Within DFT (PBEsol), Al2Te2S (P1) is found to have a m_e* of 0.44 m_0. Within r2SCAN meta-GGA, HgRb2Te (Fm-3m) (remark: without LO-TO splitting) is found to have a highest-frequency Γ mode without LO–TO splitting of 81 cm-1.